Simulation summary

We ran r2SCAN+rVV10//rev-vdW-DF2 on CH2NH2* dissociation to CHNH2* + H* on Si-terminated RhSi(011), a MnP-type structure indexed with b < a < c (remark: not checked against measurements) and found that its ΔrE for separately adsorbed species is 0.46 eV.
When the elementary step CH3N(CH3)CH2CHN(C)CH3* → CH3N(CH2)CH2CHN(C)CH3* + H* at the Al/Co-terminated (110) surface of CoAl is calculated with r2SCAN+rVV10//rev-vdW-DF2 (remark: not checked against measurements; the slab's lower magnetic state isn't used), the ΔrE for separately adsorbed species is -0.53 eV.
We ran optB88-vdW//rev-vdW-DF2 on the reaction RuCl(CO)3* + AlH3Cl* → RuHCl(CO)3* + AlH2Cl* on Ru(0001) (remark: this method puts whole depositions too far uphill; a ligand is bound by another atom than usual) and found that its ΔrE for separately adsorbed species is 0.59 eV.
When breakdown of SiH3N(CH3)2 already adsorbed on tungsten (110) into N(CH3)2* and SiH3* is calculated with rev-vdW-DF2 (remark: not checked against measurements), the ΔrE for separately adsorbed species is -0.17 eV.
We ran optB88-vdW//r2SCAN+rVV10 on the reaction Si-H* + Si3H8 → Si-SiH(SiH3)2* + H2 on Si(100) (2×1) reconstructed surface with every dimer atom capped by one H (surface cell area 1.18 nm²) (remark: not checked against measurements) and found that its ΔE_rxn (separated reactants → adsorbed products) is -0.71 eV, its ΔE_rxn (separated reactants → separated products) is -0.61 eV and its energy required to desorb the gaseous product is 0.10 eV.
We ran r2SCAN+rVV10 on the reaction Ge2H6(g) → GeH3* + GeH3* (dissociative adsorption) at two bonded surface atoms (bare Ge and bare Ge) on otherwise H-covered Ge(110) (1.36 nm² cell) (remark: not checked against measurements; other bonds change too; the product isn't quite the equation's) and found that its overall reaction energy, from the separated reactants to the product is -0.49 eV.
We ran optB88-vdW//rev-vdW-DF2 on the dissociation of CNH* into CN* and H* on the Si-terminated TiSi(210) surface (lattice parameters b < c < a) (remark: not checked against measurements) and found that its ΔrE for separately adsorbed species is -0.04 eV.
When the reaction MoO2I2* + Al* → MoO2I* + AlI* on Mo(321) is calculated with RPBE//rev-vdW-DF2 (remark: this method puts whole depositions too far uphill), the ΔrE for separately adsorbed species is 0.05 eV.
We ran optB88-vdW//r2SCAN+rVV10 on the reaction N-H* + Ru(EtCp)2 → N-Ru(EtCp)* + EtCpH (Ru(EtCp)2 = bis(ethylcyclopentadienyl)ruthenium) at a full inhibitor layer of HCOOH (bound by HCOOH + NH2* → CHO2* + NH3; 4.3 per nm²), less one molecule per cell, on a-Si3N4 surface bearing 4.3 NH2 groups and 4.3 NH groups per nm² (surface cell area 1.16 nm²) (remark: not checked against measurements; its edge-sharing tetrahedra may be unusually reactive; one patch of a glass that a learned potential made; the separated products may be too high; the slab has a lower form) and found that its ΔE_rxn (separated reactants → separated products) is 2.03 eV.
We ran RPBE//rev-vdW-DF2 on the reaction TaF* → Ta* + F* on Si-terminated TaSi2(10-12) (remark: this method puts whole depositions too far uphill) and found that its ΔrE for separately adsorbed species is 1.37 eV.
When the reaction Ta((CH3)3CN)(N(CH3)2)2(NH3)* → Ta((CH3)3CN)(HN(CH3)2)(N(CH3)2)(NH2)* on N-terminated ε-TaN(10-11) is calculated with optB88-vdW//rev-vdW-DF2 (remark: this method puts whole depositions too far uphill), the ΔrE for separately adsorbed species is -0.28 eV.
When the reaction IiPr → C9H15N2* + H* (by C-H scission, with the H going to the surface's N; IiPr = 1,3-diisopropylimidazol-2-ylidene) on pristine TiN(100) (surface cell area 1.16 nm²) is calculated with rev-vdW-DF2//r2SCAN+rVV10 (remark: not checked against measurements), the ΔE_rxn (separated reactants → adsorbed products) is -0.64 eV.
When the reaction Si-O + HF → Si-F + H-O of one molecule with one Si-O bond in fluorosilicate glass (SiOF) with 7% F (modelled as Si36F8O68) (at one 1.62 Å bond picked for a low transition state, with the attacked Si bonded to 1 F and 3 O, and the leaving O to 2 Si at an angle of 122° to the bond) is calculated with rev-vdW-DF2 on r2SCAN+rVV10 geometries (remark: the same calculation in r2SCAN+rVV10 missed its lab check on reaction energies; the glass is a bond-switching model; the attacked bond doesn't fully break), the ΔE_rxn (vs. free molecule + empty glass, negative = favourable) is -0.14 eV.
When the reaction O-Si(OEt)3* + H → O-Si(OEt)2(OCHMe)* + H2 (hydrogen abstraction by a radical; following O-H* + Si(OEt)4 → O-Si(OEt)3* + EtOH; the grafted Si is bonded to one O of the surface) on α-cristobalite SiO2(101) surface with 4.9 single silanol groups/nm² (cell area 1.63 nm²) is calculated with r2SCAN+rVV10 (remark: not checked against measurements), the ΔE_rxn (separated reactants → separated products) is -0.37 eV, the energy change on going from infinitely separated reactants to surface-bound products, before any desorb is -0.41 eV and the volatile by-product desorption energy is 0.04 eV.
We ran optB88-vdW//rev-vdW-DF2 on the surface reaction CH2NCH_ads → CHNCH_ads + H_ads on single-crystal Ir(111) (remark: not checked against measurements) and found that its ΔrE for separately adsorbed species is 0.29 eV.
When Br atom transfer from adsorbed AlBrI3 to the Al-terminated Al3Ti(110) surface, leaving AlI3* is calculated with RPBE//rev-vdW-DF2 (remark: this method puts whole depositions too far uphill), the ΔrE for separately adsorbed species is -0.74 eV.